DFT results

[transition-state theory on optB88-vdW//r2SCAN+rVV10] amorphous Si3N4 with 4.3 NH2 and 4.3 NH per nm², bis(ethylcyclopentadienyl)ruthenium adsorbed on a full inhibitor layer of HCOOH (bound by HCOOH + NH2* → CHO2* + NH3; 4.3 per nm²), 1.16 nm² cell (remark: not checked against measurements; one patch of a glass that a learned potential made; the slab has a lower form; with estimated vibrations): Ea(molecular desorption, 250 °C) in the Arrhenius rate law = 1.21 eV, lg(k_des/s⁻¹), molecular desorption, T = 150 °C = 3.9, lg(k_des/s⁻¹), molecular desorption, T = 250 °C = 6.6, lg(k_des/s⁻¹), molecular desorption, T = 350 °C = 8.5
[ωB97X-D3(BJ)] gaseous BF2Cl⁻, doublet, anion of: chlorodifluoroborane (remark: the ion is at best metastable): Hirshfeld charge on B = -0.10 e, net charge on each F atom from Hirshfeld population analysis = -0.27 e, Hirshfeld charge on Cl = -0.36 e, Hirshfeld atomic spin population of boron = 0.73, per-atom F Hirshfeld spin population = 0.07, Hirshfeld atomic spin population of chlorine = 0.12
[RPBE//rev-vdW-DF2] cyclo[CH₂CHCHCHCHCHCHCH]* + * → cyclo[CCHCH₂CHCHCHCHCH]* + H* over Cu(111) (remark: not checked against measurements): reaction energy for separately adsorbed reactants and products = 0.90 eV
[HSE06 hybrid DFT] V_O–N complex near the a-Al₂O₃/a-InGaZn₄O₇ interface, depth in a-InGaZn₄O₇ = 2.2 Å, relative to interface 1 (remark: one site in one model): M_tot (spin) for charge state +2 = 1 μ_B, minimum bond length at the N atom (N–O bond), charge state +2 = 1.328 Å, Q(N) from IAO analysis, charge state +2 = -0.65 e, Hirshfeld spin moment of the N atom carrying the most spin, charge state +2 = 0.63 μ_B
[transition-state theory on r2SCAN+rVV10] amorphous Al₂O₃ with 7.2×10¹⁴ OH/cm², bis(tert-butylimido)bis(dimethylamido)molybdenum adsorbed on a full inhibitor layer of ethanol (bound by EtOH + OH* → C2H5O* + H2O; 5.4 per nm²), lateral cell area 1.11 nm², under 10 Pa of gas (remark: not checked against measurements; crowded by its periodic images; one patch of a glass that a learned potential made; the slab has a lower form; with estimated vibrations): log10(θ) at adsorption-desorption equilibrium for the intact molecule, 250 °C, reactions ignored = -8.6
[r2SCAN+rVV10] free-standing (001) slab of polar orthorhombic (Pca21) ZrO₂ with 6 cation layers, polar axis [001], (1×2) surface cell of 53 Å² with 1 × (F⁻ adsorbed on the P+ surface, F substituted for O on the P− surface) (remark: not checked against measurements): interlayer relaxation between cation layers 1 and 2 relative to the bulk (numbered from the positive polar surface) = -2.4 %, interlayer relaxation between cation layers 2 and 3 relative to the bulk (numbered from the positive polar surface) = 1.8 %, interlayer relaxation between cation layers 3 and 4 relative to the bulk (numbered from the positive polar surface) = 0.3 %, interlayer relaxation between cation layers 4 and 5 relative to the bulk (numbered from the positive polar surface) = 1.8 %, interlayer relaxation between cation layers 5 and 6 relative to the bulk (numbered from the positive polar surface) = 0.5 %
[rev-vdW-DF2] reaction Mo(EtCp)* → Mo(cyclo[C(CHCH3)CHCHCHCH])* + H* on Mo(110) (remark: this method puts whole depositions too far uphill): reaction energy for separately adsorbed reactants and products = -0.63 eV
[r2SCAN with HSE06 band edges] beta-Ga₂O₃ (C2/m), O-site P (P_{O}), Wyckoff 4i, first shell of 3 Ga, mean neighbour distance 1.87 Å, at the chemical-potential limit most favourable to the defect (P: -0.64 eV, O: -3.21 eV, zero = pure element) (remark: an unsure finite-size correction; not checked against measurements): defect formation energy of the +5 charge state for EF at the valence band edge = -7.23 eV, defect formation energy of the +4 charge state for EF at the valence band edge = -4.81 eV, defect formation energy of the +3 charge state for EF at the valence band edge = -3.05 eV
[r2SCAN meta-GGA] polar Pca2₁ ZrO₂ containing Nd on 6.25% of cation sites together with compensating O-site vacancies on 1.56% of O sites, (001)-oriented film, ε = +2% (biaxial), one Zr₃₀Nd₂O₆₃ special quasirandom structure, monodomain, x1 along the long cell axis, x3 along P referenced to fluorite (remark: not checked against measurements): 33 component of the piezoelectric stress tensor e = -2.16 C/m², 31 component of the piezoelectric stress tensor e = -3.42 C/m², 32 component of the piezoelectric stress tensor e = -2.30 C/m², 15 component of the piezoelectric stress tensor e = -0.67 C/m², 24 component of the piezoelectric stress tensor e = 0.45 C/m²
[r2SCAN on HSE06 geometries] zircon-type ZrSiO₄, vacancy on the Si sublattice (V_{Si}), charge -3, spin 1/2, about Cs symmetry, nucleus: Si with 4 O at 1.62 to 1.63 Å, 3.74 Å from the atom with the most spin (remark: this charge is never the stable one; the isotropic part lacks core polarization): Si-29 contact hyperfine constant = -26.8 MHz, ²⁹Si anisotropic HFCC A_aniso (A∥ = A_iso + 2A_aniso) = -2.91 MHz
[LAK ΔSCF on r2SCAN geometries] non-crystalline In-Zn oxide of metal composition In:Zn = 2:1, Zn atom (neighbours O at 2.04, 2.04, 2.07 and 2.20 Å; H at 1.72 Å; nearest metal Zn at 2.86 Å; 1.72 Å from the defect) at an O vacancy holding two H (charge +2; as one H on metal and a hydroxyl; the missing O was bonded to 2 In and 2 Zn; nearest metals In at 2.0 Å, Zn at 2.1 Å, In at 2.7 Å, Zn at 3.3 Å and Zn at 3.4 Å) (remark: not checked against measurements; a learned potential made the glass; without the cell's charged background, about 0.2 eV higher per unit of positive charge): EB(Zn 2p) − ⟨EB(Zn 2p, defect-free film)⟩ = 0.00 eV
[HSE06 ΔSCF] a-La₂O₃ on a-SiO₂, Si atom (bonded to 4 O at 1.60 to 1.62 Å; 6.3 Å into the amorphous SiO2 from the interface) in a stack (remark: atoms' shifts narrowly missed their lab check; one small model of the interface; the frozen core made Si's shifts 12% too large in test molecules): silicon 2p binding energy minus its average over the interior of the amorphous SiO₂ layer = 0.03 eV
[HSE06 ΔSCF on r2SCAN+rVV10 geometries] gaseous 1-methylcyclopentadiene (MeCpH), C atom (bonded to H and 2 C; C-C 1.35 to 1.46 Å; the lower in binding energy of 2 such), free molecule: C 1s photoelectron peak position on a vacuum-referenced binding-energy scale calibrated with one experimental line = 289.96 eV, C 1s core-level shift with respect to C bound to 4 H atoms in gaseous CH₄ = -0.88 eV
[r2SCAN+rVV10//rev-vdW-DF2] solid Si3NH9 (SMILES [SiH3]N([SiH3])[SiH3]), molecular solid crystallizing in P-1, primitive cell containing 2 formula units (remark: the same calculation in rev-vdW-DF2 missed its lab check on differences between like compounds): sublimation energy excluding zero-point and thermal contributions = 55.8 kJ/mol, heat of sublimation at 298 K = 50.4 kJ/mol
[transition-state theory on r2SCAN+rVV10] bare TiN(100), reaction MoO2Cl2 → MoO2Cl2* (between the inhibitors) at a full inhibitor layer of acetylacetone (enol) (bound by Hacac → C5H7O2* + ½ H2; 3.4 per nm²), less one molecule per cell,, 1.78 nm² cell, gas at 10 Pa (remark: not checked against measurements; from a constrained structure, not a true saddle; the top may be a constrained point on the way into the layer; with estimated vibrations): log10 kr (reverse reaction, kr in s⁻¹) at 400 °C = -11.1, log10 of the reaction probability per surface collision at 400 °C = 0.0
[r2SCAN+rVV10] acetylacetone (enol) adsorbed on α-cristobalite SiO2(101) with 2.4 OSiMe3 and 2.4 OH per nm², molecularly adsorbed at 0.61 per nm² (remark: not checked against measurements; distant slab atoms move, so it may depend on the cell's size; one of several forms of this termination; at best metastable, as a reacted form is lower in r2SCAN+rVV10): adsorption energy (negative if bound) = -0.76 eV
[r2SCAN+rVV10 on rescaled rev-vdW-DF2 geometries] Si-terminated Mo₃Si(110) slab with one Ga atom substituted for Si in its uppermost atomic plane (remark: the same calculation in rev-vdW-DF2 missed its lab check on pure metals): substitution energy of Ga for Si (Ga referenced to gas-phase GaH₃ minus 3/2 H₂, Si to solid Si) = -1.12 eV, segregation energy ΔE_seg referenced to a like site 3.2 Å beneath the surface (negative values favour this site) = -0.07 eV
[HSE06 on r2SCAN geometries] a-InGaZnO₄ obtained at a quenching rate of 3 K ps⁻¹, O atom (bonded to 2 In and 1 Ga at 1.90 to 2.13 Å), pristine structure from quench run 4 (remark: such values missed their lab check; a learned potential made the glass): C_Q(¹⁷O) = 5.93 MHz
[transition-state theory on r2SCAN+rVV10] bare tungsten(110), bis(cyclopentadienyl)dihydridomolybdenum adsorbed on a full inhibitor layer of acetic acid (bound by AcOH → C2H3O2* + ½ H2; 7.4 per nm²), slab cell with a surface area of 1.48 nm² (remark: not checked against measurements; with estimated vibrations): lg(k_des/s⁻¹), molecular desorption, T = 150 °C = 12.3
[DFT (PBEsol)] halite-type Al₀.₆₇Sc₀.₃₃N with lutetium replacing 8.33% of the host cations, relaxed lattice parameters and positions (zero stress), one Al₂₈Sc₁₆Lu₄N₄₈ SQS, no configurational averaging (remark: the same calculation in r2SCAN+rVV10 missed its lab check): energy relative to the wurtzite phase = 28.3 meV per formula unit
[r2SCAN meta-GGA] diamond-cubic Ge (Fd-3m), N on Ge's site next to Si on Ge's site, at the measured lattice, charge +1, C3v symmetry, local vibrational mode: the 4th highest of 4, shared by the defect's N and Si: proportion of the vibrational mode's kinetic energy localised on the silicon of the defect = 0.48, proportion of the vibrational mode's kinetic energy localised on the nitrogen of the defect = 0.14, fraction of the mode's kinetic energy on a Ge atom 2.48 Å from the defect's Si atom (largest fraction among 3 such atoms) = 0.06, 2nd largest fractional contribution to the mode kinetic energy among the 3 Ge neighbours 2.48 Å away from the Si of the defect = 0.05, fraction of the mode's kinetic energy on a Ge atom 2.20 Å from the defect's N atom (largest fraction among 3 such atoms) = 0.04, 2nd largest fractional contribution to the mode kinetic energy among the 3 Ge neighbours 2.20 Å away from the N of the defect = 0.04
[harmonic transition-state theory on rev-vdW-DF2] CH₃N(CH₂)CH₂CH₂N(CH₃)CH₃ loss from surface-bound Ni(CH₃N(CH₂)CH₂CH₂N(CH₃)CH₃), with both fragments remaining adsorbed, on Ni/Si-terminated NiSi(111) (remark: this method missed its lab check on barriers; the surface itself rearranges; a lower minimum than the products' lies just after the saddle): log10 of the site-normalized backward rate constant in s⁻¹ at unit coverages, 300 °C = 9.5
[r2SCAN meta-GGA] wurtzite BeO (P6₃mc), vacancy on the O sublattice (V_{O}), charge state 0 (remark: leaves out electrons in basins with no nucleus): Be Bader charge (mean of 4 atoms, 1.6 Å from defect centre) = 1.63 e, O Bader charge (mean of 12 atoms, 2.7 Å from defect centre) = -1.74 e, QTAIM charge of a single Be atom 2.7 Å away from the defect centre = 1.72 e
[transition-state theory on optB88-vdW//r2SCAN+rVV10 (no better than guessing on published processes)] bare Ru(0001) versus amorphous HfO2 with 6.7 OH per nm², initial uptake of tetrakis(dimethylamido)hafnium with no inhibitor, precursor at 10 Pa (remark: r2SCAN+rVV10 missed its lab check on sticking probabilities; first steps on ideal surfaces, not a film's selectivity; one patch of a glass that a learned potential made; this approach missed its lab check on selectivity; uptake on Ru(0001) may be too high): log10 of the uptake rate ratio of Ru(0001) to HfO₂ at 150 °C = 0.0, log10 of the uptake rate ratio of Ru(0001) to HfO₂ at 250 °C = 0.0, log10 of the uptake rate ratio of Ru(0001) to HfO₂ at 350 °C = 0.0